Calculated properties

C$_{8}$CaLaY$_{2}$ (Imma) was studied in r²SCAN, where its mean bond length at the Ca site for 10-fold coordination equals 2.716 angstrom.